DFT results

* Ge vacancy defect near the (001) Ge/HfO2 interface, 7.5 Å inside the Ge from Ge/HfO2 interface 1 (top (001) face of Ge), site with 4 bonds to Ge: TASK (remark: one site in one model; one charge is only metastable; includes a wider rearrangement of the stack; a nearby site is lower; a lower state of another sort isn't counted; the same calculation in HSE06 missed its lab check) transition level above valence band of Ge (+1/0) -0.38 eV
* interstitial O near the interface of Al2O3 on Ge(001), 0.5 Å into the Ge from interface 2, the lower (001) face of Ge against Al2O3, bonded to 3 Ge at charge 0, bonded to 1 Al + 2 Ge at charge -2: TASK (remark: one site in one model; includes a wider rearrangement of the stack; the defect moves or rebonds away from this site; not converged with the cell's size; its depth differs with its charge; the same calculation in HSE06 missed its lab check) transition level above valence band of Ge (0/-2) 0.70 eV